{"compound": "tungsten beryllium carbide (W₂Be₂C₃)", "space_group": "#194", "system": "temperature: 300", "method": "Boltzmann equation in r2SCAN", "remark": "without scattering by electrons; metallic, and in good metals electrons carry most of the heat; the lattice part leaves out scattering by electrons, so may be too high", "r²SCAN-calculated mean κph at 300 K [W/(m K)]": 90.4, "lattice contribution to the thermal conductivity along the least conducting axis at 300 K, calculated by solving the BTE with the r²SCAN functional [W/(m K)]": 35.69, "max-to-min anisotropy ratio of the phonon thermal conductivity at 300 K from r²SCAN BTE calculations": 3.30}
{"compound": "RbB₂AsO₆", "space_group": "#33", "system": "temperature: 300", "method": "Boltzmann equation in r2SCAN", "r²SCAN-calculated mean κph at 300 K [W/(m K)]": 1.1, "lattice contribution to the thermal conductivity along the least conducting axis at 300 K, calculated by solving the BTE with the r²SCAN functional [W/(m K)]": 0.32, "max-to-min anisotropy ratio of the phonon thermal conductivity at 300 K from r²SCAN BTE calculations": 5.96, "mean fractional phonon linewidth at T = 300 K from r²SCAN Boltzmann transport calculations [%]": 4.93, "coherence fraction κC/(κP + κC) at 300 K from r2SCAN BTE calculations [%]": 28.51}